Task: estimate the RPBE on r2SCAN geometries result for Pt solute in titanium(IV) carbide (Fm-3m) (chemical-potential range limited by precipitation of the pure elements or by vacancies forming spontaneously, without other compounds as competing phases) (remark: not checked against measurements).
Answer: Q_int (equilibrium, Ti-rich, from the most stable site) 6.22 eV and Q_int (equilibrium, C-rich, from the most stable site) 6.72 eV